DFT results

DD-r2SCANH run on Mg7S2Se3Te2 in R3m, rhombohedral finished: calculated E_g (direct) = 2.974 eV
DFT-HSE06 run on RbLiCaSe2 in I-4m2 finished: calculated E_g (direct) = 3.762 eV